Simulation summary

Compound; Space group; System; Method; Remark; Result
KLiTlSb; R3m; -; WC; doubtful: the gap is so narrow that the bands may be inverted; mean electron mass 0.27 m_e
Ba2N2Cl; C2/c, #15; -; HSE06; doubtful: a missing or small moment may come from starting with too little spin, or none; density of states within about 0.2 eV of the Fermi level 0.139 states/eV per atom
Al2GaB2P5; R3m, #160; in the GaAl2B2As5 lattice; GGA-PBEsol; -; theoretical smallest direct gap 0.729 eV
Ba2LaNbO6; C2/m; +2% uniaxial strain along [010]; r²SCAN; -; "lowest optical phonon at the zone centre (negative if imaginary) 41.39 cm⁻¹; mean electronic relative permittivity 4.479; long-wavelength refractive index (mean over directions) 2.116"
GaNaSe2; I4/mcm, #140; -; HSE06; -; theoretical band gap 2.67 eV
Mo7Au; P4/mmm; -; PET-OMAD-S (machine-learned potential); -; volume 15.5 Å³/atom
2H-vanadium ditelluride; -; -; LDA; -; "density of states within about 0.2 eV of the Fermi level 0.673 states/eV per atom; spin polarisation near the Fermi level -18.84 %; largest spin moment on one atom 0.729 μB"
InLu2Sc6S3; C2/m, #12; -; r²SCAN; without LO-TO splitting; top optical phonon 363 cm-1
RbCsMgBrCl3; I4mm; -; HSE06; -; theoretical band gap 5.83 eV
SnCaBaO4; Cmcm, #63; -; GGA-PBEsol; -; mean electron mass 0.37 m_e
VMgI4; R-3m, #166; [11-20] axis strained by +3.6%, remaining dimensions unchanged; SCAN+rVV10; -; theoretical band gap 2.44 eV
cadmium diarsenide; I4_122, #98; uniaxial strain ε = -0.75% along [110]; GGA-PBEsol; -; lowest optical phonon at the zone centre (negative if imaginary) 47.22 cm⁻¹
rock-salt mercury sulfide; Fm-3m, #225; -; LDA; -; "density of states within about 0.2 eV of the Fermi level 0.457 states/eV per atom; mean Fermi velocity 6.179 10⁵ m/s"
Al4NPAs2; Pm, #6; in the Ga4NPAs2 lattice; r²SCAN; -; "mean distance to the nearest neighbour 2.176 Å; mean distance from the Al site to its first shell of neighbours 2.202 Å"
In4Ag2Sc; P4/mmm, #123; -; PET-MAD-S 1.6 (machine-learned potential); without LO-TO splitting; top optical phonon 200 cm-1
arsenic sulfoiodide; P2_1/m, #11; -; HSE06+D3; without LO-TO splitting; top optical phonon 371 cm-1